monoclinic P21/c Hf0.5Zr0.5O2 with 6.25% cation-site Gd doping and 1.56% of O sites vacant for charge compensation, epitaxially strained to the (001) plane of the polar phase at +1% biaxial strain, in its own lowest-energy orientation, single Hf15Zr15Gd2O63 SQS
functional: r2SCAN+rVV10
remark: not checked against measurements
min(apc, bpc, cpc): 5.108 Å
middle pseudocubic lattice parameter: 5.261 Å
longest pseudocubic lattice parameter: 5.321 Å